First-principles data

- freestanding (001)-oriented monoclinic HfO<sub>2</sub> (P21/c) thin film with a thickness of 6 cation layers, p(2×1), clean surfaces, 1 substitutional La at Hf sites with 1 F at O sites per 53 Å² cell, dopants in the surface cation layer: PBEsol on r2SCAN+rVV10 geometries (remark: not checked against measurements) ΔE<sub>sol</sub> for host + hexagonal La<sub>2</sub>O<sub>3</sub> + HF → La-doped host + monoclinic HfO<sub>2</sub> + H<sub>2</sub>O -2.709 eV per La, vacuum-level offset of the doped film minus that of the undoped film (dopant-side face relative to the opposite face) -1.00 eV